Calculated properties

c-Si, Ga at a substitutional site paired with Fe at an interstitial site, charge 0, spin 3/2, about C3v symmetry, nucleus: Si with 1 Ga at 2.33 Å and 3 Si at 2.34 Å, 4.82 Å from the atom with the most spin by HSE06 (remark: the isotropic part lacks core polarization) → Si-29 contact hyperfine constant -3.52 MHz, ²⁹Si dipolar hyperfine coupling T (A∥ = a_iso + 2T) -0.34 MHz
4H-SiC in P63mc, As on Si's site next to a vacancy of Si, 4H polytype, charge -1, spin 1, on the quasi-cubic site of Si and the quasi-cubic site of Si, about C1 symmetry, nucleus: Si with 4 C at 1.83 to 1.90 Å, 1.83 Å from the atom with the most spin, the lower in isotropic coupling's size of 2 such by PBEsol on HSE06 geometries (remark: the isotropic part lacks core polarization) → Si-29 contact hyperfine constant 11.9 MHz, ²⁹Si dipolar hyperfine coupling T (A∥ = a_iso + 2T) 0.08 MHz